## the aqueous cleavage of the Si-N bond of Si(NH2)3-N(SiH3)2 (a cluster model of silicon nitride) by water (helped by F⁻), 3 further explicit waters, etchant at 1 mol/L, associative path
ωB97M-V/SMD//B3LYP-D4 results
remark: this method missed its lab check
ΔG(separated reactants → reactant complex) at 25 °C: 27.1 kJ/mol
relative Gibbs free energy of TS1 (Si-O bond forming and 2 H transfers, 25 °C, separated reactants set to zero): 93.2 kJ/mol
ΔG of the adduct intermediate with respect to the separate reactants at 25 °C: 7.3 kJ/mol
relative Gibbs energy of TS2 at 25 °C (Si-N cleavage and 2 H transfers, separated reactants set to zero): 91.5 kJ/mol
free energy of the product complex with respect to the isolated reactants at 25 °C: -16.5 kJ/mol

## amorphous In-Ga oxide (In:Ga = 3:1), In atom (bonded to 5 O; to 6 O without the defect; 2.66 Å from the defect) at an O vacancy (charge +2; the missing O was bonded to 3 In and 1 Ga; nearest metals In at 2.4 Å, In at 2.4 Å, In at 2.7 Å, Ga at 3.0 Å and Ga at 3.5 Å)
HSE06 on r2SCAN geometries results
remark: such values missed their lab check, which had only other elements; a learned potential made the glass; includes a lasting rearrangement of the glass
¹¹⁵In nuclear quadrupole coupling constant (C_Q): -284 MHz

## O₂ on Ir(111) with 5.8 preadsorbed O atoms per nm², cell cross-section 1.03 nm^2
optB88-vdW//rev-vdW-DF2 results
remark: the same calculation in rev-vdW-DF2 missed its lab check on clean surfaces
Ead (negative = bound): -1.35 eV
ΔΔE_ads vs. clean surface (positive = weaker binding): 0.26 eV

## a-InGaZnO (In:Ga:Zn = 1:3:6), Ga atom (bonded to 4 O; 3.84 Å from the defect) at an O vacancy (charge 0; the missing O was bonded to 1 Ga and 3 Zn; nearest metals Zn at 1.5 Å, Ga at 1.5 Å, Zn at 2.0 Å, Zn at 2.3 Å and Zn at 3.4 Å)
r2SCAN results
remark: not checked against measurements; a learned potential made the glass; with the core hole its sign may differ
initial-state Ga 1s core-level binding energy shift relative to the Ga average in the defect-free film: 0.39 eV
defect-induced initial-state shift in the Ga 1s binding energy of the same atom: -0.20 eV

## CO adsorbed on α-cristobalite SiO2(101) with 4.9 Si-CH3 per nm², coverage 0.61 per nm², intact
r2SCAN+rVV10 results
remark: at best metastable, as a reacted form is lower in r2SCAN+rVV10
distortion energy of the surface on adsorption: 0.00 eV
deformation energy of the adsorbate: 0.00 eV
interaction energy between the distorted adsorbate and distorted surface: -0.12 eV
non-local van der Waals contribution to the adsorption energy: -0.09 eV
ZPE change on adsorption: 0.02 eV
highest harmonic wavenumber of the adsorbate: 2190 1/cm

## surface-chlorinated α-Al₂O₃(0001) with terminal Cl and bridging OH coverages of 5.1 and 5.1 nm⁻², respectively, etch step *AlCl + HCl(g) → *AlCl-Cl + H (on 1 Cl) (HCl splitting its H-Cl bond), supercell cross-section 1.37 nm²
RPBE//r2SCAN+rVV10 results
remark: not checked against measurements; other bonds change too; the product isn't quite the equation's
reverse barrier height: 0.63 eV

## clean Si(111)-2×2 with adatoms, band of the antisymmetric deformation of SiH3 bonded to Si (4 modes per cell) at the reacting site after the step Si2H6(g) → SiH3* + SiH3* (at an adatom and the nearest rest atom (bare Si and bare Si)), supercell cross-section 1.5 nm²
r2SCAN+rVV10 results
remark: not checked against measurements; this method's intensities are noisy on Si and Ge, and weak ones by twofold or more; the product may have lower forms
IR intensity per cell with the field normal to the surface: 2.8 km/mol

## O-decorated Σ5 (310)[001] symmetric tilt GB in face-centred cubic Cu, interstitial solute, N/A = 4.95 nm⁻²
r2SCAN results
nearest-neighbour O–Cu spacing (minimum): 1.93 Å
net Bader charge of the O solute atom: -1.13 e
solute-induced expansion normal to the boundary (relative to the clean boundary): 0.50 Å